Calculated properties

Compound	Symmetry	Theory	Remark	Result
HgMg2SSe2	P3m1	r2SCAN+D3(BJ)+SOC	-	reciprocal of the direction-averaged inverse hole effective mass 0.287 m_0
monoclinic Zn3AgKS2O2	Cm, monoclinic	r2SCAN meta-GGA	doubtful	reciprocal of the direction-averaged inverse hole effective mass 0.800 m_0
monoclinic Ca4Li2Na2SbAsP2	Pm, monoclinic	HSEsol	-	reciprocal of the direction-averaged inverse hole effective mass 0.933 m_0; arithmetic mean of the Voigt and Reuss shear moduli 19.16 GPa; E_VRH 49.23 GPa; maximum zone-centre phonon frequency ω_max of the modelled cell 336.1 cm⁻¹; mixing energy relative to NaLiCa2AsP and NaLiCa2SbP in the Pm structure 1.740 meV atom⁻¹; Hill-averaged Poisson ratio 0.285
Cu2ZnI4	I-42m	GGA-PBEsol	-	reciprocal of the direction-averaged inverse hole effective mass 0.531 m_0; arithmetic mean of the Voigt and Reuss shear moduli 12.87 GPa; E_VRH 32.78 GPa; C11 34.41 GPa; C12 18.43 GPa
monoclinic TiZr2S5Se	Cm, monoclinic	r2SCAN+rVV10	-	reciprocal of the direction-averaged inverse hole effective mass 0.430 m_0
monoclinic Mg4Ca2Te5S	C2/m, monoclinic	r2SCAN meta-GGA	-	reciprocal of the direction-averaged inverse hole effective mass 0.383 m_0; arithmetic mean of the Voigt and Reuss shear moduli 28.45 GPa; E_VRH 71.36 GPa; maximum zone-centre phonon frequency ω_max of the modelled cell 289.3 cm⁻¹; mixing energy relative to CaMg2S3 and CaMg2Te3 in the P-3m1 structure 54.18 meV atom⁻¹; Hill-averaged Poisson ratio 0.254
tetragonal ZnMgNa2As2	P-4m2, tetragonal	r2SCAN meta-GGA	-	reciprocal of the direction-averaged inverse hole effective mass 0.262 m_0
tetragonal ordered ZnSe0.75Te0.25	I-42m, tetragonal	WC+SOC	-	reciprocal of the direction-averaged inverse hole effective mass 0.163 m_0